Calculated properties

- rutile stannic oxide (P4$_2$/mnm), calcium at the tin position, total magnetic moment 1 μB for q = -1 and 0 μB for q = -2: DFT-r2SCAN (remark: such values missed their lab check) emission width at 0 K (electron capture at charge -1) 0.37 eV
- baddeleyite (zirconium oxide), iridium at the zirconium position, total magnetic moment 1 μB for q = 0 and 0 μB for q = -1: HISS (remark: the host also self-traps holes; such values missed their lab check) emission width at 0 K (hole capture at charge -1) 0.55 eV
- HfZrO4 (Pc), C on O's site next to interstitial H, on the O site with 2 Hf + 1 Zr neighbours at a mean 2.11 Å, net spin 1 μB at charge 0 and 0 μB at charge -1, in a metastable form at charge -1: HISS (remark: one charge is never the lowest (negative U); such values missed their lab check) emission width at 0 K (electron capture at charge 0) 0.53 eV
- ferroelectric orthorhombic hafnium dioxide, carbon at the oxygen position, 3-fold Hf-coordinated O site, mean distance 2.10 Å, total magnetic moment 1 μB for q = +1 and 0 μB for q = 0, metastable configuration for q = +1: HISS (remark: such values missed their lab check) emission width at 0 K (electron capture at charge +1) 0.51 eV, emission width at 0 K (hole capture at charge 0) 0.53 eV
- wurtzite AlN (P63mc), Cl on N's site, net spin 0 μB at charge 0 and 1 μB at charge -1: DFT-HSE06 (remark: such values missed their lab check) emission width at 0 K (hole capture at charge -1) 0.53 eV
- zinc-blende ZnS (F-43m), Ag on Zn's site, net spin 1 μB at charge 0 and 0 μB at charge -1: DFT-HSE06 (remark: such values missed their lab check) emission width at 0 K (electron capture at charge 0) 0.20 eV, emission width at 0 K (hole capture at charge -1) 0.17 eV
- alpha-aluminium oxide (R-3c), rhenium at the aluminum position, total magnetic moment 2 μB for q = +2 and 3 μB for q = +1: DD-r²SCAN (remark: such values missed their lab check) emission width at 0 K (electron capture at charge +2) 0.81 eV, emission width at 0 K (hole capture at charge +1) 0.72 eV
- tetragonal strontium titanium oxide (I4/mcm), ruthenium at the titanium position, total magnetic moment 2 μB for q = 0 and 1 μB for q = -1: DFT-r2SCAN (remark: depends on the cell's size; may include a distortion of the host itself; such values missed their lab check) emission width at 0 K (hole capture at charge -1) 0.44 eV
- bixbyite indium sesquioxide (Ia-3), pair made of tin at the indium position and an oxygen vacancy, 6-coordinate In site, mean In–O bond length 2.19 Å, spin-only moments 0 μB (charge +3) and 1 μB (charge +2): HISS (remark: one charge is never the lowest (negative U); the pair isn't bound at some charges; the host also self-traps holes; such values missed their lab check) emission width at 0 K (hole capture at charge +2) 0.45 eV
- beta-gallia, strontium at the gallium position, 6-coordinate Ga site, mean Ga–O bond length 2.00 Å, spin-only moments 1 μB (charge 0) and 0 μB (charge -1): DD-r²SCAN (remark: the same atoms are lower as another defect; such values missed their lab check) emission width at 0 K (electron capture at charge 0) 0.58 eV
- α-quartz silicon dioxide (P3$_2$21), pair made of fluorine at the oxygen position and tin at the silicon position, net magnetization 1 μB (q = 0), 0 μB (q = -1), metastable geometry for q = -1: DFT-HSE06 (remark: it has rearranged away from the named sites; such values missed their lab check) emission width at 0 K (electron capture at charge 0) 0.54 eV, emission width at 0 K (hole capture at charge -1) 0.55 eV
- rhombohedral lanthanum aluminum oxide (R-3c), oxygen vacancy, total magnetic moment 1 μB for q = +1 and 0 μB for q = 0: HISS (remark: such values missed their lab check) emission width at 0 K (hole capture at charge 0) 0.57 eV
- C-type yttrium(III) oxide, bismuth at the yttrium position, 6-coordinate Y site, mean Y–O bond length 2.28 Å, spin-only moments 0 μB (charge +2) and 1 μB (charge +1): DD-r²SCAN (remark: one charge is never the lowest (negative U); such values missed their lab check) emission width at 0 K (electron capture at charge +2) 0.72 eV
- cubic boron nitride, manganese at the boron position, net magnetization 3 μB (q = +1), 4 μB (q = 0), metastable geometry for q = +1: DFT-r2SCAN (remark: a lower electronic state was found; such values missed their lab check) emission width at 0 K (electron capture at charge +1) 0.52 eV, emission width at 0 K (hole capture at charge 0) 0.51 eV
- cubic magnesia (MgO) (Fm-3m), cobalt at the magnesium position, total magnetic moment 3 μB for q = 0 and 2 μB for q = -1: DFT-HSE06 (remark: such values missed their lab check) emission width at 0 K (hole capture at charge -1) 0.72 eV
- zinc-blende gallium(III) phosphide (F-43m), silver at the gallium position, total magnetic moment 3 μB for q = +1 and 2 μB for q = 0: HISS (remark: the spin is unsure; such values missed their lab check) emission width at 0 K (electron capture at charge +1) 0.15 eV